Formula, System, Functional, Remark, Result
Pmc21 MgZnO₂ doped with 1.3×10^21 cm^-3 Sb on Zn sites (6.25% substitution), "ordered alloy, periodic array of neutral dopants, at the undoped r2SCAN lattice, site symmetry m, no spin-orbit coupling", r2SCAN, "not checked against measurements; another form is close in energy, and other methods may prefer it; the Fermi level is uncertain", Fermi level above the conduction band edge 0.682 eV
"antimony-doped diamond (Fd-3m, 1.56% of C sites substituted, 2.8×10²¹ cm⁻³)", "periodic array of neutral dopants, at the undoped r2SCAN lattice, no spin-orbit coupling", HSE06 on r²SCAN geometries, not checked against measurements; the Fermi level is uncertain, Fermi level above the conduction band edge 0.394 eV
P-4m2 phase of GaAlAs₂ in which tellurium substitutes for 6.25% of the arsenic atoms (1.4×10²¹ dopants per cm³), "ordered alloy, periodic array of neutral dopants, at the undoped r2SCAN lattice, no spin-orbit coupling", HSE06 on r²SCAN geometries, not checked against measurements, Fermi level above the conduction band edge (undoped host with as many electrons in rigid bands) 0.515 eV; density of states at the Fermi level (undoped host with as many electrons in rigid bands) 7e+21 per eV per cm³
InAs (space group F-43m) doped with 2.8×10²⁰ cm⁻³ Pb occupying 1.56% of the In sublattice, "periodic array of neutral dopants, at the undoped r2SCAN+rVV10 lattice, no spin-orbit coupling", LAK on r²SCAN geometries, "not checked against measurements; the band is ill-defined, so it's taken as rigid; dopant states pin the Fermi level, so the carrier count is an estimate", Fermi level above the conduction band edge 0.564 eV
Si₃Ge in the P-4m2 structure with 0.521% substitution of Si by As (1.9×10²⁰ cm⁻³), "ordered alloy, periodic array of neutral dopants, site beside 2 Si and 2 Ge, at the undoped r2SCAN lattice, site symmetry mm2, no spin-orbit coupling", r2SCAN, "not checked against measurements; another form is close in energy, and other methods may prefer it; the sampled k-points may miss some valleys", Fermi level above the conduction band edge (undoped host with as many electrons in jellium) 0.225 eV
wurtzite CdS (P63mc) with Cl on 1.39% of the S sites (2.8×10²⁰ cm⁻³), "periodic array of neutral dopants, at the undoped r2SCAN+rVV10 lattice, no spin-orbit coupling", r2SCAN, not checked against measurements, Fermi level above the conduction band edge 0.672 eV
In₂O₃ (Ia-3) doped with niobium to 4.8×10²⁰ cm⁻³ (1.56% of the indium sites), "periodic array of neutral dopants, site beside 6 O, at the undoped r2SCAN lattice, site symmetry 2, no spin-orbit coupling", LAK on r²SCAN geometries, not checked against measurements, Fermi level above the conduction band edge (undoped host with as many electrons in rigid bands) 1.172 eV; density of states at the Fermi level (undoped host with as many electrons in rigid bands) 1.6e+21 per eV per cm³
Zn₂SnO₄ (P₄₁₂₂) with 12.5% of the Zn sites occupied by W (3.1×10²¹ cm⁻³), "periodic array of neutral dopants, site beside 6 O, at the undoped r2SCAN lattice, site symmetry 2, no spin-orbit coupling", TASK on r²SCAN geometries, not checked against measurements, Fermi level above the conduction band edge (undoped host with as many electrons in jellium) 1.843 eV
"chlorine-doped anatase TiO₂ (I41/amd), 3.12% O-site substitution, 1.8×10²¹ cm⁻³", "periodic array of neutral dopants, at the undoped r2SCAN lattice, site symmetry m, no spin-orbit coupling", TASK on r²SCAN geometries, not checked against measurements; the Fermi level is uncertain, Fermi level above the conduction band edge 0.410 eV
"Hf-substituted GaN (P63mc, Ga-site dopant fraction 2.78%, dopant concentration 1.2×10²¹ cm⁻³)", "periodic array of neutral dopants, at the undoped r2SCAN lattice, no spin-orbit coupling", HSE06 on r²SCAN geometries, not checked against measurements, Fermi level above the conduction band edge (undoped host with as many electrons in rigid bands) 1.329 eV; density of states at the Fermi level (undoped host with as many electrons in rigid bands) 2e+21 per eV per cm³
H_O-doped rutile-type GeO₂ (P42/mnm) at 2.08% O-site occupancy (1.5×10^21 cm^-3), "periodic array of neutral dopants, at the undoped r2SCAN lattice, no spin-orbit coupling", TASK on r²SCAN geometries, "not checked against measurements; dopant states pin the Fermi level, so the carrier count is an estimate", Fermi level above the conduction band edge (undoped host with as many electrons in rigid bands) 0.693 eV; density of states at the Fermi level (undoped host with as many electrons in rigid bands) 1.4e+21 per eV per cm³
Zr-doped MgZnO₂ (Pmc2₁) with 3.12% of the Mg sites replaced by Zr (6.6×10²⁰ cm⁻³), "ordered alloy, periodic array of neutral dopants, at the undoped r2SCAN lattice, no spin-orbit coupling", TASK on r²SCAN geometries, not checked against measurements, Fermi level above the conduction band edge (undoped host with as many electrons in jellium) 1.033 eV
anatase TiO₂ (I41/amd) containing 9.1×10²⁰ cm⁻³ substitutional Ta on Ti sites (3.12% site fraction), "periodic array of neutral dopants, at the undoped r2SCAN lattice, no spin-orbit coupling", r2SCAN, not checked against measurements, Fermi level above the conduction band edge 0.318 eV
"2H-CdSe (P6₃mc) with Cl substituting for 2.78% of the Se, 4.9×10²⁰ cm⁻³", "periodic array of neutral dopants, at the undoped r2SCAN+rVV10 lattice, no spin-orbit coupling", r2SCAN, not checked against measurements, Fermi level above the conduction band edge (undoped host with as many electrons in jellium) 1.100 eV
"2H-CdSe (P6₃mc) with Br substituting for 2.78% of the Se, 4.9×10²⁰ cm⁻³", "periodic array of neutral dopants, at the undoped r2SCAN+rVV10 lattice, no spin-orbit coupling", TASK on r²SCAN geometries, not checked against measurements, Fermi level above the conduction band edge (undoped host with as many electrons in rigid bands) 0.955 eV; density of states at the Fermi level (undoped host with as many electrons in rigid bands) 1.1e+21 per eV per cm³
"heavily vanadium-doped ZnO (P63mc, 6.25% of the zinc replaced, 2.6×10²¹ dopant atoms/cm³)", "periodic array of neutral dopants, at the undoped r2SCAN lattice, no spin-orbit coupling", HSE06 on r²SCAN geometries, not checked against measurements, Fermi level above the conduction band edge (undoped host with as many electrons in rigid bands) 1.760 eV; density of states at the Fermi level (undoped host with as many electrons in rigid bands) 3.1e+21 per eV per cm³
BP (F-43m) with Te on 6.25% of the P sites (2.7×10²¹ cm⁻³), "periodic array of neutral dopants, at the undoped r2SCAN lattice, no spin-orbit coupling", r2SCAN, not checked against measurements, Fermi level above the conduction band edge 0.471 eV
InAlP₂ (P-4m2) with 1.56% Se substitution for P (3.4×10²⁰ cm⁻³), "ordered alloy, periodic array of neutral dopants, at the undoped r2SCAN lattice, no spin-orbit coupling", TASK on r²SCAN geometries, not checked against measurements; the sampled k-points may miss some valleys, Fermi level above the conduction band edge 0.038 eV
Pmc21 MgZnO₂ doped with 1.3×10^21 cm^-3 Zr on Mg sites (6.25% substitution), "ordered alloy, periodic array of neutral dopants, at the undoped r2SCAN lattice, no spin-orbit coupling", HSE06 on r²SCAN geometries, not checked against measurements, Fermi level above the conduction band edge (undoped host with as many electrons in jellium) 1.690 eV
"Se-doped BP (F-43m, 3.12% of P sites substituted, 1.3×10²¹ cm⁻³)", "periodic array of neutral dopants, at the undoped r2SCAN lattice, no spin-orbit coupling", r2SCAN, not checked against measurements, Fermi level above the conduction band edge 0.289 eV
InN:C (P6₃mc) with [C] = 4.5×10²⁰ cm⁻³ (1.39% of In sites), "periodic array of neutral dopants, at the undoped r2SCAN lattice, site symmetry m, no spin-orbit coupling", r2SCAN, not checked against measurements, Fermi level above the conduction band edge (undoped host with as many electrons in jellium) 1.255 eV
"wurtzite CdS (P6₃mc) with an Cl-for-S substitution of 6.25%, 1.2×10²¹ per cm³", "periodic array of neutral dopants, at the undoped r2SCAN+rVV10 lattice, no spin-orbit coupling", r2SCAN, not checked against measurements, Fermi level above the conduction band edge (undoped host with as many electrons in jellium) 1.357 eV
AlP (space group F-43m) doped with 7.6×10²⁰ cm⁻³ Sn occupying 3.12% of the Al sublattice, "periodic array of neutral dopants, at the undoped r2SCAN lattice, no spin-orbit coupling", HSE06 on r²SCAN geometries, not checked against measurements, Fermi level above the conduction band edge (undoped host with as many electrons in rigid bands) 0.363 eV; density of states at the Fermi level (undoped host with as many electrons in rigid bands) 3.6e+21 per eV per cm³